First-principles data

[r²SCAN+U shifted to the HSE06 gap] CoZn4O5 in P3m1: computed offset of the absorption onset above the band gap = 0.43 eV, direct optical absorption onset E_onset at 10 μm⁻¹ = 3.49 eV, 589 nm absorption coefficient due to k-conserving transitions = 0.13 per μm, η_max of an ideal 0.5 μm thick solar cell (direct transitions only) = 14.1 %
[HSE06] MnCoYBaO5 in P4mm: maximum absolute site-projected moment within Mn spheres = 3.48 μB, maximum absolute site-projected moment within Co spheres = 2.41 μB
[r2SCAN] PdRh2V in P4/mmm: shear modulus = 128 GPa, elastic modulus = 325 GPa, Poisson's ratio ν = 0.27, density ρ = 11 g cm⁻³, bulk modulus −V(∂P/∂V) = 238 GPa, elastic anisotropy index Aᵁ = 0.40
[r²SCAN+rVV10] Zn2AsBr in I-42d: m_e* (DOS) = 0.14 m₀, conduction-band effective DOS at room temperature = 1.4e+18 cm^-3, energy separation between the two lowest conduction bands = 1.24 eV, effective hole mass = 0.77 m₀, m_h* (DOS) = 2.7 m₀, VB effective density of states at room temperature = 1.1e+20 cm^-3
[r2SCAN] IrPdAl2 in Fm-3m: reflectivity (450 nm) = 34 %, reflectivity (550 nm) = 49 %, reflectivity (633 nm) = 64 %, reflectivity (650 nm) = 66 %
[r²SCAN+U] Mo3NaFr2F12 in R-3m: magnetic moment = 0.50 μB/atom
[r²SCAN+rVV10] C11H8Br3HgN3O in C2/m: formation energy relative to the convex hull = 271 meV atom⁻¹, E_coh = 4.77 eV/atom, density ρ = 3.01 g cm⁻³, SOC-corrected formation energy = -0.110 eV/atom
[r2SCAN] Pd2RhMo in R3m: spectral width of the hyperbolic regime = 0.00 eV, average interband dielectric loss factor ε″ over the 800–2500 nm band = 65